Calculated properties

Calculations on FeMn2Ni4Pt (Pmm2, No. 25) with r²SCAN yield a total magnetic moment per atom of 1.64 Bohr magnetons per atom.

With PBE, we obtain for O4SnW (P4/mmm, No. 123) a formation enthalpy of -1.51 eV atom⁻¹. When O4SnW (phase not stated) is measured, the formation enthalpy is -1163 kJ/mol (298 K).

With vdW-DF, we obtain for barium metaplumbate (Imma, No. 74) (initial space group C2/m) a structural energy difference relative to the Pm-3m form of -42.24 meV/atom.

With PET-MAD-S 1.6 (machine-learned potential), we obtain for AgGaSeTe (P3m1, No. 156) an elastic stiffness coefficient c44 of 6.77 GPa, a Poisson's ratio (Voigt–Reuss–Hill average) of 0.386, a vL (polycrystal) of 3.260 km/s, a polycrystalline transverse sound velocity of 1.406 km/s and an elastic Debye temperature θD of 155.2 K.

With PBEsol+D3(BJ), we obtain for AlInP2 (P-4m2, No. 115) (uniaxial [001] strain of +0.5%) a ΔE vs. the undeformed cell of 0.120 meV/atom and a tension-positive uniaxial stress of 0.331 GPa.

With PBE0@PBE, we obtain for an isolated sheet of Hf2SSe3 (uniaxial ε = +1.6% along the shortest lattice translation) a calculated lowest direct bandgap of 2.154 eV.

With HSE06@PBE, we obtain for STeZn2 (R3m, No. 160) a calculated band-gap energy of 1.15 eV. As measured, ZnS0.5Te0.5 (alloy) has a band gap of 2.36 eV.

Calculations on HNaO5Zr2 (Cm, No. 8) with SCAN yield a calculated lowest direct bandgap of 3.626 eV.